Simulation summary

1. Au substituting for Te in free-standing monolayer 2H-MoTe₂: rev-vdW-DF2 (remark: not checked against measurements) formation energy when neutral (from fcc Au and solid Te) 2.25 eV
2. Pca2_1 HfO₂:(Gd,Si) with 12.5% Gd and 6.25% Si on the cation sublattice and 3.12% charge-compensating V_O on the O sublattice, stress-free, one quasi-random Hf26Gd4Si2O62 cell, single domain, axis 1 the long one and 3 along the polarization as counted from fluorite: DFT (LDA) (remark: not checked against measurements; the polar phase is strongly distorted) elastic stiffness constant C11 272 GPa, elastic stiffness constant C22 357 GPa, elastic stiffness constant C33 339 GPa, elastic stiffness constant C23 112 GPa, elastic stiffness constant C13 86 GPa, elastic stiffness constant C12 103 GPa
3. pair of neutral Se and Pd atoms in vacuum, lowest electronic state found, positive if the Pd end is positive: scalar-relativistic r²SCAN μ(R = 1.4 Å) 0.72 D, μ(R = 1.5 Å) 1.06 D, μ(R = 1.6 Å) 1.32 D, μ(R = 1.8 Å) 1.72 D, μ(R = 2 Å) 2.03 D
4. gaseous PdF2, name: palladium difluoride: B2GP-PLYP-D3(BJ)//ωB97X-D3(BJ) (remark: not checked against measurements; a ground state's spin is unsure) IP_vert 11.56 eV, adiabatic ionisation potential (AIP) 11.42 eV, EA_v 3.32 eV, adiabatic electron affinity (EA_a) 3.58 eV
5. gas-phase dissociation i-C3F7I⁺ → CF3CICF3 + F⁺, parent molecule: heptafluoro-2-iodopropane: ωB97M-V//ωB97X-D3(BJ) (remark: not checked against measurements) ΔE_diss(0 K) 11.70 eV
6. formation of Mo(NH)Cl* and HCl* from Mo(NH)Cl₂* and H* on the (001) facet of β-Mo₂N terminated by both molybdenum and nitrogen: r²SCAN+rVV10//rev-vdW-DF2 (remark: this method puts whole depositions too far uphill) ΔE of reaction with adsorbates at infinite separation 1.76 eV
7. C adatom layer on the (0001) face of ruthenium, 1.02 nm² cell: optB88-vdW//rev-vdW-DF2 integral formation energy per adsorbate at 13.8 nm⁻², CH₄(g)/H₂(g) references 2.49 eV, integral formation energy per adsorbate at 15.7 nm⁻², CH₄(g)/H₂(g) references 2.72 eV
8. alpha-quartz silica in P3₂21, substitutional Fe on the Si site, charge -1, spin 5/2, about C2 symmetry, nucleus: Fe with 4 O at 1.83 to 1.84 Å, part of the defect and with the most spin: DD-PBE0 on HSE06 geometries integrated spin magnetization in the atom's Voronoi volume 4.379 electrons
9. clean monoclinic HfO₂(-111) surface, Cl atom (bonded to 2 Hf of the surface) of the adsorbed product of the step MoO2Cl2 → MoO2Cl* + Cl*, coverage 0.76 per nm²: PBEsol ΔSCF on r²SCAN+rVV10 geometries (remark: its lab check passed, but had no case like this; the product may have lower forms) Cl 2p3/2 core-electron binding energy (CEBE) from the adsorbate-free substrate's vacuum level on a scale anchored to one measured line 203.52 eV
10. bare Rh(111), surface Rh atom (bonded to H and 9 Rh, and to C of the adsorbate; level with the adsorbate-free surface's top heavy atom; one of 2 alike) beside reacted SiMe3(NHSiMe3) (split into C4H13NSi2 (on Rh) and 2 × CH3 (on Rh)), coverage 1.01 per nm²: RPBE ΔSCF on r²SCAN+rVV10 geometries (remark: its lab check passed, but had no case like this; other products may be lower) Rh 3d5/2 binding energy (referenced to the Fermi level, calibrated to one measured line) 307.10 eV, Rh 3d5/2 relative binding energy (substrate line set to zero) -0.12 eV
11. beta-Si₃N₄ (0001) with 6.0 OH and 6.0 NH groups per nm², reaction O-H* + HfCl4 → O-HfCl3* + HCl at a full inhibitor layer of bis(dimethylamino)dimethylsilane (bound by SiMe2(NMe2)2 + H* → SiC4H12N* + C2H7N; 2.0 per nm²), less one molecule per cell,, 1.50 nm² cell: HSE06-D3(BJ)//r²SCAN+rVV10 (remark: not checked against measurements; the slab has a lower form) reaction energy including product desorption, relative to the separated reactants -0.41 eV
12. the reaction Al(EtCp)Cl* → AlCl* + (EtCp)* on Al/Ir-terminated IrAl(110): optB88-vdW//rev-vdW-DF2 (remark: the same calculation in rev-vdW-DF2 missed its lab check) transition-state energy relative to the adsorbed reactant 0.20 eV